Computed values

reaction Ru(tmm)(CO)3* + O* → Ru(CO)3* + CH2C(CH2)CH2O* on Ru(0001) precovered with 5.0 O per nm², 1.59 nm² cell, tmm: trimethylenemethane
functional: rev-vdW-DF2
remark: this method missed its lab check on clean surfaces' barriers; the barrier may be too low, as DFT didn't follow the whole path; DFT didn't follow the whole path; the saddle is mainly another motion than the bond's breaking
activation barrier from the separately adsorbed reactants: 1.36 eV

the reaction CHCHCHCHCCC* + O* → CCHCHCHCCC* + OH* on Mo(110)
functional: rev-vdW-DF2
remark: this method missed its lab check
activation barrier from the separately adsorbed reactants: 1.36 eV